Computed values

[transition-state theory on r²SCAN+rVV10 (no better than guessing on published processes)] TiN(100) (bare) versus OH-terminated a-SiO2 at 4.1 per nm², initial uptake of W(CO)6 after the inhibitor butanethiol (100 Pa; a full layer wherever it stays), precursor pressure of 10 Pa (remark: this method missed its lab check on sticking probabilities; first steps on ideal surfaces, not a film's selectivity; one patch of a glass that a learned potential made; the slab has a lower form; this approach missed its lab check on selectivity; uptake on TiN(100) may be too low): log10(rate on TiN(100) / rate on SiO2) at 150 °C = -50.1, log10(rate on TiN(100) / rate on SiO2) at 250 °C = -40.8, log10(rate on TiN(100) / rate on SiO2) at 350 °C = -34.4